DFT results

r2SCAN predicts that the (110) surface of Pt3Ge (C2/m) (ending in Pt over Pt2Ge) has an outward relaxation of surface Pt atoms relative to the slab center of -0.20 Å.
r2SCAN predicts that a (100)-oriented surface of SrLiN (#131) (outermost layer half a plane of Li₂N, subsurface Sr₂N) has an outward relaxation of surface N atoms relative to the slab center of -0.49 Å.
r2SCAN gives the (10-2) surface of SrMgP3O2N5 (P21/c) (ending in PN over O) an outward relaxation of surface N atoms relative to the slab center of -0.03 Å and an outward relaxation of surface P atoms relative to the slab center of -0.29 Å.
r2SCAN predicts that the (10-12) surface of LaMg2ZnP3 (P63/mmc) (ending in half a plane of P over Mg) has an outward relaxation of surface P atoms relative to the slab center of -0.31 Å.